First-principles data

the aqueous cleavage of the Ge-Si bond of GeH2(SiH3)-SiH3 (a cluster model of SiGe) by OH⁻ (6 further explicit waters, etchant at 1 mol/L, direct path with no adduct) was studied in PBE0-D3(BJ)/SMD//B3LYP-D4 (remark: this method missed its lab check; the change with temperature is unreliable; ωB97M-V's barriers for Ge and SiGe are far above those from measured etch rates), where its per-bond log10 TST rate (rate in s⁻¹) for 1 M etchant at T = 80 °C equals -6.3. Within r²SCAN-D4/SMD//B3LYP-D4, the aqueous cleavage of the Zn-O bond of Zn(OH)(H2O)2-OZn(OH)(H2O)2 (a cluster model of an oxide of In, Ga, Zn or Sn, such as IGZO or ITO) by HF2⁻ with NH4⁺ (extra explicit H2O: 3, etchant: 1 mol/L, preassociated, pathway: metal binds incoming ligand first) (remark: this method missed its lab check; the change with temperature is unreliable; the metal has fewer neighbors than in many solids, so may react far more easily than its film; the metal may hold too few waters; ωB97M-V's barriers on metals are below measured ones; forms with a further bridge, which can be much lower, were left out) is found to have a log10 of the per-bond transition state theory rate in s⁻¹ at 80 °C with 1 M preformed etchant complex of 4.9.